With PBEsol, we obtain for CaNiCuSi2 [I-4m2] a bulk modulus of 111 GPa.
With PBEsol, we obtain for MgTiNi4 [F-43m] a bulk modulus of 174 GPa.
Calculations on HgGeS [P3m1] with optB86b-vdW yield a bulk modulus of 23 GPa.
With PBEsol+D3(BJ)-ATM, we obtain for CaCdPH [P63mc] a bulk modulus of 61 GPa.